First-principles data

## Ti3Cu2AgS8 (R-3m)
DFT (PBEsol) results
stiffness matrix element C33: 152.3 GPa
stiffness matrix element C44: 16.56 GPa
frequency of the highest optical mode at Γ in the computed cell: 389.3 cm-1
ΔH$_{mix}$ relative to Ti$_3$Cu$_3$S$_8$ (R-3m) and Ti$_3$Ag$_3$S$_8$ (R-3m): -0.471 meV/atom
Poisson's ratio from the Hill-averaged bulk and shear moduli: 0.373
longitudinal sound velocity v$_l$ (polycrystalline): 5.551 km s⁻¹

## Y$_2$Pt$_4$CuGe$_3$ (#115), $\mathrm{V_{Pt}}^{×}$ (site 2 of 3), 30-atom cell, from the pure elements
SevenNet-0 (machine-learned potential) results
remark: doubtful: it relaxed to a cell whose proportions differ from the given one's by over 8%
defect formation energy: 0.86 eV

## Hf$_2$SnS$_5$Se (#8)
PET-OMat-S+D3(BJ) (machine-learned potential) results
Voigt–Reuss–Hill shear modulus: 22.90 GPa
Hill Young's modulus E$_H$: 57.07 GPa
Poisson's ratio from the Hill-averaged bulk and shear moduli: 0.246

## Cs2Al2P2S (C2/m), (010) surface, 9.9 Å film
TASK results
electron affinity: 0.76 eV

## Co2Zr2TiGe4 (Cm)
r2SCAN meta-GGA results
volume: 15.7 Å³/atom

## TaMnIr$_2$ (#123), $\mathrm{Nb_{Ta}}$, 1 in 8
DFT (PBEsol) results
cell parameter a: 3.871 Å
c: 3.767 Å
mean distance between the dopant and its 12 nearest neighbours: 2.711 Å
relative change in volume per atom: -0.012 %

## Ba$_2$PtCuZn$_6$ (#166)
DFT (PBEsol) results
volume: 21.2 Å³/atom

## TlInF$_3$ (#139), (100) surface, 8.6 Å film
DFT (PBEsol) results
ionization energy: 5.75 eV

## Hf$_2$Zr$_4$CN$_5$ (#47)
DFT-LDA results
near-Fermi-level density of states (DOS, window half-width ≈ 0.4 eV): 0.311 states/eV per atom

## Hf$_2$TiCrN$_4$ (#119), (100) surface, 10.9 Å film
WC results
magnetization M: 0.35 Bohr magnetons per atom

## Nb$_2$W$_4$PtAl (#6)
PET-OMat-S (machine-learned potential) results
transverse wave speed c$_T$ in a polycrystalline solid: 2.610 km s⁻¹
Debye temperature (elastic): 342.1 K

## IrCoPbO$_6$ (#162)
MACE-MPA-0 (machine-learned potential) results
volume: 12.3 Å³/atom

## In3Se (R-3m), (11-20) surface, 7.8 Å film
HSE06 hybrid DFT results
WF: 3.93 eV

## Ca3LaPd4 (P4/mmm), Y substituting for La, 1 in 4
r2SCAN+SOC results
near-Fermi-level density of states (DOS, window half-width ≈ 0.4 eV): 0.352 states/eV per atom

## NbPt$_3$ (#139)
DFT (PBEsol) results
ΔH$_f$: -0.68 eV/atom

## Co$_3$Ni$_5$ (#65)
PBEsol+SOC results
near-Fermi-level density of states (DOS, window half-width ≈ 0.4 eV): 1.279 states/eV per atom
highest spin magnetic moment among all atomic sites: 1.688 μ_B
largest magnitude of the atomic orbital moment μ$_L$: 0.094 μ_B